[HSE06 hybrid DFT] AlN, complex formed by interstitial H and a Hf substitutional on Al, charge -1, spin 1/2, about C1 symmetry, nucleus: Al with 4 N at 1.88 to 1.90 Å, 3.2 Å from the atom with the most spin (remark: the isotropic part lacks core polarization): principal ²⁷Al hyperfine value (smallest in size) = 25.5 MHz, principal ²⁷Al hyperfine value (middle in size) = 25.6 MHz, principal ²⁷Al hyperfine value (largest in size) = 29.0 MHz
[HSE06 hybrid DFT] α-Al2O3 (No. 167), complex formed by a Ca substitutional on Al and a C substitutional on Al, charge -1, spin 1/2, about C1 symmetry, nucleus: Al with 6 O at 1.80 to 2.10 Å, 3.16 Å from the atom with the most spin (remark: the isotropic part lacks core polarization): principal ²⁷Al hyperfine value (smallest in size) = 13.3 MHz, principal ²⁷Al hyperfine value (middle in size) = 13.4 MHz, principal ²⁷Al hyperfine value (largest in size) = 18.4 MHz